Simulation summary

According to DFT (LDA), h-BN in P63/mmc (biaxially strained by +1.5% in the (0001) plane, cell otherwise fixed) has a wavenumber of the lowest-lying optical phonon at the Brillouin zone centre (negative if imaginary) of 46.20 1/cm. According to optB88-vdW, NbTiHfN3 in P3m1 has an atomic volume of 10.7 Å3/atom.